Simulation summary

At the rev-vdW-DF2//r2SCAN+rVV10 level, the reaction Ru(dmbd)(CO)2* + H2 → Ru(dmbd)(CO)2(H2) (which leaves the surface) on a-HfO<sub>2</sub> with 6.7 OH groups per nm² after chemisorption of Ru(DMBD)(CO)<sub>3</sub> as Ru(DMBD)(CO)<sub>2</sub>* with loss of CO (1.19 nm² periodic slab model) (remark: not checked against measurements; one patch of a glass that a learned potential made; the precursor's own reaction is doubtful) shows an activation barrier from the adsorbed state of 0.64 eV, a ΔE<sub>rxn</sub> (separated reactants → adsorbed products) of 0.02 eV and a desorption energy E<sub>des</sub> of the gas-phase product of 0.65 eV.

According to optB88-vdW//r2SCAN+rVV10, MoCl5 adsorbed on a full inhibitor layer of aniline (bound by aniline → C6H6N* + ½ H2; 3.3 per nm²) on bare Ru(10-10) surface (0.92 nm² periodic slab model) (remark: not checked against measurements; its electronic state is in doubt; r2SCAN+rVV10's magnetism here may be an artefact; the adsorbed precursor is ionized, so this holds only at about one per cell) has a molecular E<sub>ads</sub>, negative for exothermic adsorption of -1.84 eV.

According to transition-state theory on optB88-vdW//r2SCAN+rVV10, the reaction Hf(MeCp)2Me2 → C14H19Hf* + H* (by C-H scission; Hf(MeCp)2Me2 = dimethylbis(methylcyclopentadienyl)hafnium) at a full inhibitor layer of butanethiol (bound by BuSH → C4H9S* + ½ H2; 6.1 per nm²), less one molecule per cell, on bare W(110) surface (1.48 nm² supercell, gas pressure 10 Pa) (remark: not checked against measurements; the reference layer relaxed to a lower form; with estimated vibrations) has an Arrhenius activation energy referenced to the adsorbed state at 250 °C of 2.08 eV, a log10 k<sub>fwd</sub> (k<sub>fwd</sub> in s⁻¹, adsorbed reactant) at 250 °C of -8.7 and a log10 of the fraction of impinging molecules that react at 250 °C of -19.4.

According to r2SCAN+rVV10, the reaction O-H* + WCl5 → O-WCl4* + HCl on O-terminated TiN(111) with 1 ML O on the sites of the next N layer and H on 1/3 of the O atoms (0.93 nm² periodic slab model) (remark: this method missed its lab check on barriers; a lower path may exist; other bonds change too) has a transition-state energy relative to the separated reactants of -0.45 eV.